Calculated properties

| Crystal | Symmetry | System | Method | Best power factor with electrons, as a mean over directions, by a model fitted to full matrix elements [μW/(cm K²)] |
|---|---|---|---|---|
| CaSn(BO$_3$)$_2$ | R$\bar{3}$ | carriers: electrons | a model fitted to full electron-phonon transport (PBEsol, on bands fitted to HSE06's) | 2.5 |
| stibnite antimony(III) sulfide | - | carriers: electrons | a model fitted to full electron-phonon transport (PBEsol, on bands fitted to HSE06's, with spin-orbit coupling) | 5.9 |
| 2H-LiNbS2 | P63/mmc | carriers: electrons | a model fitted to full electron-phonon transport (PBEsol, on bands fitted to HSE06's) | 33 |
| Pb2SeBr2 | P-3m1 | carriers: electrons | a model fitted to full electron-phonon transport (PBEsol, on bands fitted to HSE06's, with spin-orbit coupling) | 3.3 |